First-principles data

formula; case; functional; remark; result
substitutional N at the O site in low-density amorphous InGaZnO4 (ρ = 5.24 g/cm³); O site originally coordinated by Ga (1.83 Å), Zn (1.98 Å) and In (2.05 Å); HISS; "a learned potential made the glass; not checked against measurements, and a related check on crystals missed; one site in one model"; "reaction energy of filling the O vacancy (negative if favourable) (from ½N2, charge 0 when empty and -1 when filled, Fermi level at the conduction band minimum) 0.31 eV; reaction energy of filling the O vacancy (negative if favourable) (from ½N2, charge +2 when empty and -1 when filled, Fermi level at the conduction band minimum) -1.62 eV"
O-site vacancy in amorphous quaternary In–Ga–Zn–O, In:Ga:Zn = 5:1:3; 168-atom supercell, sample 2; DD-PBE0 + transition-state theory with r2SCAN prefactors; "a learned potential made the glass; not checked against measurements; the highest saddle's energy is only estimated; corrected for the glass's own relaxation"; "activation energy of the defect's diffusivity (charge +2, 100 to 400 °C) 1.15 eV; log10 of the diffusivity's Arrhenius prefactor in cm²/s (charge +2, 100 to 400 °C) -2.5"
amorphous Al2O3 with 7.2 OH per nm²; "reaction [C4H9O3P]H* + MoOCl4 → [C4H9O3P]MoOCl3* + HCl at a full inhibitor layer of butylphosphonic acid (bound by BuPO3H2 + OH* → PC4H10O3* + H2O; 5.4 per nm²), less one molecule per cell,, 1.11 nm² cell, gas at 10 Pa"; transition-state theory on HSE06-D3(BJ)//r2SCAN+rVV10; "not checked against measurements; a chelated product may be lower; one patch of a glass that a learned potential made; the reference layer relaxed to a lower form; the slab has a lower form; with estimated vibrations"; log10 of the reverse rate constant in s⁻¹ (400 °C) 6.1
aqueous conversion of [Ga(CH3N5)(OH)2(H2O)3]⁺ (octahedral, singlet, ligand bound by 1 ring N, protonated at ring N) to [Ga(CH3N5)(OH)2(H2O)2]⁺ (trigonal bipyramidal, singlet, ligand bound by 1 ring N, protonated at ring N); "balanced by liquid water; ligand, in any protonation state: 5-aminotetrazolate"; ωB97M-V/SMD//B3LYP-D4 with no outer waters; not checked against measurements; standard Gibbs energy change at 25 °C -11.2 kJ/mol